B3LYP-D4/C-PCM with no outer waters gives aqueous [Mn(HO2)(OH)(H2O)4] (octahedral, sextet, ligand bound by 1 O, protonated at O; ligand, in any protonation state: peroxide) a bond length from Mn to the ligand's O of 2.121 Å, a bond length from Mn to hydroxide of 2.019 Å, a shortest bond length from Mn to water of 2.289 Å and a longest bond length from Mn to water of 2.362 Å.